First-principles data

Formula & Symmetry & System & Theory & Remark & Smallest-magnitude principal value of the ¹³⁹La hyperfine tensor [MHz] & Intermediate-magnitude principal value of the HFC tensor A(¹³⁹La) [MHz] & Largest-magnitude principal value of the ¹³⁹La hyperfine tensor [MHz] \\
\hline
hexagonal La$_2$O$_3$ & #164 & vacant La site (Va$_{La}$), charge 0, spin 1/2, about C1 symmetry, nucleus: La with 7 O at 2.27 to 2.93 Å, 4.74 Å from the atom with the most spin & HSE06 & a lower, rearranged state exists; the state is in doubt; the isotropic part lacks core polarization & 1.93 & 2.05 & 3.48 \\